Computed values

We ran PBE+D4 on a Cl_O center (next to 4 Be) in Be₃CuO₄ (Amm2) (substituted fraction x = 1/16) (remark: doubtful: it includes the strain energy of another functional's geometry) and found that its substitution energy E_sub is 1.8 eV.
We ran PBE+D3(BJ) on a N_S center in NbS₂Se₂Sn (P2/m) (substituted fraction x = 1/8) and found that its substitution energy E_sub is 1.3 eV.